Calculated properties

intermetallic LaFeCuAl₅ in Imm2 by HSE06 hybrid DFT → density of states within about 0.2 eV of the Fermi level 0.332 states/eV per atom, shear modulus (Hill average) 61.41 GPa, Young's modulus (Hill average) 150.9 GPa, Poisson's ratio (Hill average) 0.228, longitudinal speed of sound in a polycrystal 6.095 km/s, transverse speed of sound in a polycrystal 3.616 km/s
intermetallic LaAgGa₂Al in I4̄m2 by r2SCAN meta-GGA → lattice constant a 4.304 Å, lattice constant c 11.04 Å, density 6.711 g/cm³, mean distance to the nearest neighbour 2.709 Å
intermetallic MoCu₂ in I4/mmm by r2SCAN meta-GGA → density of states within about 0.2 eV of the Fermi level 0.619 states/eV per atom, mean Fermi velocity 5.419 10⁵ m/s, shear modulus (Hill average) 68.40 GPa, Young's modulus (Hill average) 184.1 GPa, elastic constant C11 295.6 GPa, elastic constant C12 142.6 GPa
Pd₄Te₃SeBr₈ in Cm by r2SCAN+D3(BJ) (remark: doubtful) → mean electron mass 0.69 m_e
intermetallic VPd₆Au₂ in C2/m, applied [001]–[010] shear of +1.5% by PET-OMat-S (machine-learned potential) → energy relative to the unstrained cell 0.882 meV/atom, shear stress 1.211 GPa
silver indium selenide (AgInSe₂) in R3m by OFR2 → density of states within about 0.4 eV of the Fermi level 0.163 states/eV per atom
Sr₂Fe₂OSe₂F₂ in I4/mmm, ferromagnetically ordered by BEEF-vdW → net moment 0.87 μB/atom
LiAgAlInS4 in I-4, +1.5% shear strain between [001] and [100] by DFT (PBEsol) → mean electron mass 0.26 m_e
tetragonal SrHfO₃ in I4/mcm, uniaxially strained by -1.5% along [110] by GLLB-SC → mean electron mass 0.70 m_e
scandium indium lead chloride (ScInPbCl₆) in P312 by HSE06 hybrid DFT → computed smallest direct gap 3.990 eV, hole mass (harmonic mean over directions) 1.600 m_e
CrBi₃Se₆S₂ in C2/m by mBEEF → net moment 0.17 μB/atom
strontium calcium telluride (SrCa₂Te₃) in C2/c by MACE-MPA-0 (machine-learned potential) → transverse speed of sound in a polycrystal 2.261 km/s, elastic Debye temperature 228.9 K
intermetallic Mg₃Y₂Lu₂Co₂ in P2/m by HISS → density of states within about 0.4 eV of the Fermi level 0.543 states/eV per atom
SnV2S5Te in P3m1, +1.5% biaxial strain in the (0001) plane by r2SCAN+D3(BJ) → volume 20.7 Å³/atom
intermetallic Ta₂Al₃Ti₂ in R3̄m by HSE06 hybrid DFT → bulk modulus 138 GPa
Ti2Mo2CN in Imm2 by r2SCAN meta-GGA → lattice constant a 4.179 Å, lattice constant b 4.271 Å, lattice constant c 8.502 Å, density 6.864 g/cm³, mean distance to the nearest neighbour 2.035 Å, shortest distance from Ti to its first shell of neighbours 2.006 Å
sodium aluminum sulfide (NaAlS₂) in R3m, constrained to the AgAlS₂ lattice by HSE06 hybrid DFT → computed band gap 3.51 eV
strontium iodide (SrI₂) in R3̄m by HSE06+D3 → computed smallest direct gap 4.968 eV, shear modulus (Hill average) 4.47 GPa, Young's modulus (Hill average) 11.40 GPa, elastic constant C11 22.42 GPa, elastic constant C12 6.74 GPa, elastic constant C13 4.45 GPa
lanthanum cerium copper oxide (La₃CeCu₂O₈) in Amm2, at 6 GPa by SevenNet-0 (machine-learned potential) → volume 13.6 Å³/atom
InSb₃Se₂Te₄ in Imm2 by r2SCAN meta-GGA → volume 29.7 Å³/atom
bismuth niobium oxide (Bi₃NbO₇) in C222₁, +2.4% biaxial strain parallel to (010), zero out-of-plane strain by DD-RSH-CAM → computed band gap 3.41 eV
GaSb₂Se in C2/m, P1̄ before relaxation by r2SCAN meta-GGA (remark: doubtful: it relaxed to a cell whose proportions differ from the given one's by over 8%) → energy relative to the C2/m structure 0.36 meV/atom
BaBiSe₂F in P4/nmm, uniaxially strained by +1% along [110] by AM05 (remark: doubtful) → hole mass (harmonic mean over directions) 1.832 m_e
magnesium vanadium oxide (MgVO₃) in R3̄, treated as non-magnetic by r2SCAN-L (remark: doubtful: it includes the strain energy of another functional's geometry) → energy relative to the ferromagnetic start 223.9 meV per V atom